DFT results

Within r²SCAN+rVV10, Hg2SnCl6 [C2/c] is found to have an avg. Bader vol. (Hg) of 23.7 Å^3, an avg. Bader vol. (Sn) of 26.3 Å^3 and an avg. Bader vol. (Cl) of 30.6 Å^3. Within r²SCAN+rVV10, LaSnSe [P4/nmm] is found to have an avg. Bader vol. (La) of 22.3 Å^3, an avg. Bader vol. (Sn) of 30.8 Å^3 and an avg. Bader vol. (Se) of 31.5 Å^3. Ni2Rh9Pt [P4/mmm] was studied in r²SCAN, where its avg. Bader vol. (Ni) equals 10.4 Å^3, its avg. Bader vol. (Rh) equals 13.9 Å^3 and its avg. Bader vol. (Pt) equals 15.6 Å^3. LiTi3S6 [P-3m1] was studied in r²SCAN+rVV10, where its avg. Bader vol. (Li) equals 3.4 Å^3, its avg. Bader vol. (Ti) equals 8.8 Å^3 and its avg. Bader vol. (S) equals 24.7 Å^3. RbSe3S [P-1] was studied in r²SCAN+rVV10, where its avg. Bader vol. (Rb) equals 28.4 Å^3, its avg. Bader vol. (Se) equals 33.0 Å^3 and its avg. Bader vol. (S) equals 30.3 Å^3. Ni3Cu3Al2 [Pmmm] was studied in r²SCAN, where its avg. Bader vol. (Ni) equals 13.8 Å^3, its avg. Bader vol. (Cu) equals 12.8 Å^3 and its avg. Bader vol. (Al) equals 5.8 Å^3. Within r²SCAN, La2Co2Zn15 [R-3m] is found to have an avg. Bader vol. (La) of 22.3 Å^3, an avg. Bader vol. (Co) of 14.2 Å^3 and an avg. Bader vol. (Zn) of 15.3 Å^3. Within r²SCAN, CaCuAl6 [P4/mmm] is found to have an avg. Bader vol. (Ca) of 14.6 Å^3, an avg. Bader vol. (Cu) of 27.6 Å^3 and an avg. Bader vol. (Al) of 17.9 Å^3. Ce4O3Cl4 [Pmm2] was studied in r²SCAN+U, where its avg. Bader vol. (Ce) equals 20.6 Å^3, its avg. Bader vol. (O) equals 12.7 Å^3 and its avg. Bader vol. (Cl) equals 26.0 Å^3. Within r²SCAN, HoAu3 [Pmmn] is found to have an avg. Bader vol. (Ho) of 14.3 Å^3 and an avg. Bader vol. (Au) of 21.2 Å^3. Au2InAl3 [P-4m2] was studied in r²SCAN, where its avg. Bader vol. (Au) equals 34.6 Å^3, its avg. Bader vol. (In) equals 20.1 Å^3 and its avg. Bader vol. (Al) equals 9.0 Å^3. Within r²SCAN+U+rVV10, K3TlMn2Br9 [P-3m1] is found to have an avg. Bader vol. (K) of 25.4 Å^3, an avg. Bader vol. (Tl) of 23.7 Å^3, an avg. Bader vol. (Mn) of 11.7 Å^3 and an avg. Bader vol. (Br) of 39.5 Å^3. C12H8Hg2I4N6 [P-1] was studied in r²SCAN+rVV10, where its avg. Bader vol. (Hg) equals 24.8 Å^3, its avg. Bader vol. (C) equals 9.6 Å^3, its avg. Bader vol. (N) equals 13.5 Å^3, its avg. Bader vol. (H) equals 6.5 Å^3 and its avg. Bader vol. (I) equals 48.1 Å^3. Within r²SCAN+rVV10, Ac4AlTe3 [Pm-3m] is found to have an avg. Bader vol. (Al) of 44.1 Å^3, an avg. Bader vol. (Ac) of 29.9 Å^3 and an avg. Bader vol. (Te) of 45.0 Å^3. K2Bi2O5 [P1] was studied in r²SCAN, where its avg. Bader vol. (K) equals 21.1 Å^3, its avg. Bader vol. (Bi) equals 20.9 Å^3 and its avg. Bader vol. (O) equals 18.2 Å^3. Within r²SCAN, Ti2Ge [P63/mmc] is found to have an avg. Bader vol. (Ti) of 12.2 Å^3 and an avg. Bader vol. (Ge) of 22.5 Å^3. URh3B [Pm-3m] was studied in r²SCAN, where its avg. Bader vol. (U) equals 18.4 Å^3, its avg. Bader vol. (Rh) equals 16.5 Å^3 and its avg. Bader vol. (B) equals 6.6 Å^3. Sr2YPd9 [R-3m] was studied in r²SCAN, where its avg. Bader vol. (Sr) equals 17.3 Å^3, its avg. Bader vol. (Y) equals 16.4 Å^3 and its avg. Bader vol. (Pd) equals 19.5 Å^3. Within r²SCAN+rVV10, C8H13NO7 [P-1] is found to have an avg. Bader vol. (C) of 7.4 Å^3, an avg. Bader vol. (H) of 4.1 Å^3, an avg. Bader vol. (O) of 15.7 Å^3 and an avg. Bader vol. (N) of 11.8 Å^3. BiMgCoO5 [P21/c] was studied in r²SCAN+U, where its avg. Bader vol. (Bi) equals 14.1 Å^3, its avg. Bader vol. (Mg) equals 4.8 Å^3, its avg. Bader vol. (Co) equals 9.2 Å^3 and its avg. Bader vol. (O) equals 15.6 Å^3. Within r²SCAN, Y3GaAl2 [P-3m1] is found to have an avg. Bader vol. (Y) of 17.6 Å^3, an avg. Bader vol. (Ga) of 28.5 Å^3 and an avg. Bader vol. (Al) of 28.7 Å^3. Within r²SCAN+U, double perovskite Ba2NiMoO6 is found to have an avg. Bader vol. (Ba) of 20.8 Å^3, an avg. Bader vol. (Ni) of 8.9 Å^3, an avg. Bader vol. (Mo) of 8.3 Å^3 and an avg. Bader vol. (O) of 12.1 Å^3. Within r²SCAN+rVV10, C12H6N4O2Zn [Pc] is found to have an avg. Bader vol. (Zn) of 10.5 Å^3, an avg. Bader vol. (C) of 9.9 Å^3, an avg. Bader vol. (O) of 15.5 Å^3, an avg. Bader vol. (N) of 13.5 Å^3 and an avg. Bader vol. (H) of 6.6 Å^3. MnAgZn4 [P4/mmm] was studied in r²SCAN, where its avg. Bader vol. (Mn) equals 13.2 Å^3, its avg. Bader vol. (Ag) equals 17.3 Å^3 and its avg. Bader vol. (Zn) equals 14.3 Å^3.